First-principles data

[VASP (PBE)] 2H-GaN layer (10 µm, 1e16 cm⁻³ doping): breakdown voltage (BV) = 1000 V, maximum field strength at breakdown = 1.97 MV/cm, log10 tunneling leakage at breakdown = -1.86 A/cm², electron drift velocity v_d at breakdown = 1.10 10⁷ cm/s, impact ionization (II) threshold for holes = 3.05 eV
[DFT (r2SCAN)] Ti4Nb3Al9 (space group P4/mmm, tetragonal): average volume per atom = 16.2 Å^3/atom
[our DFT code (PBEsol)] HfO2: polar orthorhombic HfO2 with 2 H added, in charge state +2, structure 1dbed4: energy difference ΔE with respect to the starting configuration = -0.23 eV
[PET-MAD, on structures that it relaxed and DFT didn't] La2Rh2Ga (space group C2/c, monoclinic), (11-1) face (remark: on (11−1), nearest to Rh): E_ads(dissociated N2, adjacent fragments, MLIP//MLIP) = -1.81 eV